{"compound": "the reaction Mo(C6H6)2* → Mo(cyclo[CCHCHCHCHCH])(C6H6)* + H* on Mo(110) precovered with 4.6 O per nm²", "system": "1.75 nm² cell", "method": "harmonic transition-state theory on optB88-vdW//rev-vdW-DF2", "remark": "the same calculation in rev-vdW-DF2 missed its lab check on clean surfaces' barriers; any barrier to entering the layer is left out; may be too fast, as any rise to the separated fragments isn't counted", "log10 of the probability of reaction per impinging gas molecule at 300 °C, provided the layer does not block it": 0.0}